Computed values

Task: estimate the vdW-DF-C09 result for V3AuN [P4/mmm, No. 123] (cell parameters taken from Mn3AuN).
Answer: near-Fermi-level density of states (DOS, window half-width ≈ 0.4 eV) 0.939 states/eV per atom

Task: estimate the WC result for CrAg2 [I4/mmm, No. 139].
Answer: near-Fermi-level density of states (DOS, window half-width ≈ 0.4 eV) 0.507 states/eV per atom and maximum spin magnetic moment on a single atom 3.457 Bohr magnetons

Task: estimate the rev-vdW-DF2 result for TiNb3Se8 [P-3m1].
Answer: near-Fermi-level density of states (DOS, window half-width ≈ 0.4 eV) 0.544 states/eV per atom

Task: estimate the DFT (PBEsol) result for Mn2Fe2Al7 [C2/m, No. 12].
Answer: near-Fermi-level density of states (DOS, window half-width ≈ 0.4 eV) 0.732 states/eV per atom, spin polarization around the Fermi energy -4.76 % and maximum spin magnetic moment on a single atom 0.339 Bohr magnetons